- intermetallic Nb<sub>2</sub>RuAu (#123): DFT-r2SCAN zz component of the Au electric-field-gradient tensor in its principal axis system -8.99 ×10²¹ V/m², (V<sub>xx</sub> − V<sub>yy</sub>)/V<sub>zz</sub> at the Au site 0.00, Au quadrupolar coupling magnitude 119 MHz, maximum gold nuclear quadrupole resonance (NQR) frequency 59.5 MHz
- intermetallic Sr<sub>2</sub>AuZn<sub>4</sub>Sn<sub>3</sub> (#115), Au-197 Moessbauer spectrometry: DFT-r2SCAN Au quadrupole splitting -0.81 mm/s, zz component of the Au electric-field-gradient tensor in its principal axis system -7.66 ×10²¹ V/m², (V<sub>xx</sub> − V<sub>yy</sub>)/V<sub>zz</sub> at the Au site 0.00